According to r2SCAN+U, KTi8O16 [P-1] has a mean Bader basin volume (K) of 21.0 Å³, a mean Bader basin volume (Ti) of 7.0 Å³ and a mean Bader basin volume (O) of 13.9 Å³.
According to r2SCAN+rVV10, KSr3Br7 [Cmcm] has a mean Bader basin volume (K) of 21.2 Å³, a mean Bader basin volume (Sr) of 20.3 Å³ and a mean Bader basin volume (Br) of 41.1 Å³.
According to DFT (r2SCAN), Al3Ca [No. 59] has a mean Bader basin volume (Ca) of 15.1 Å³ and a mean Bader basin volume (Al) of 23.4 Å³.
At the DFT (r2SCAN) level, CuPd4Mo [No. 47] shows a mean Bader basin volume (Mo) of 13.4 Å³, a mean Bader basin volume (Pd) of 15.3 Å³ and a mean Bader basin volume (Cu) of 11.7 Å³.